DFT results

When monoclinic MoO2 (010) covered by Pt (111), fit 2 is calculated with r2SCAN+rVV10, the interface separation energy is 1.98 J/m2, the shortest film–substrate distance is 2.01 Å and the contact potential is -0.275 eV.
We ran DFT-r2SCAN on ScTi14Re5OsB18 (Pm) and found that its bulk modulus K is 253 GPa.
We ran r2SCAN+rVV10 with HSE06 band edges on NaMgAs (101)/triclinic HfZrO4 (110) [baddeleyite (110)] and found that its ΔE_v (film relative to the substrate) is 3.09 eV and its ΔE_c (film relative to the substrate) is -0.526 eV.
When NdB3O6 (10-1) covered by Fe (100) is calculated with r2SCAN+rVV10, the shortest film–substrate distance is 2.18 Å and the interface dipole is 0.664 eV.